Calculated properties

DFT-r2SCAN run on InAl2P2As [Imm2] finished: shear modulus (Hill average) = 42.22 GPa, Young's modulus (Hill average) = 107.4 GPa, Poisson's ratio (Hill average) = 0.271, longitudinal speed of sound in a polycrystal = 6.038 km/s, transverse speed of sound in a polycrystal = 3.382 km/s, elastic Debye temperature = 394.6 K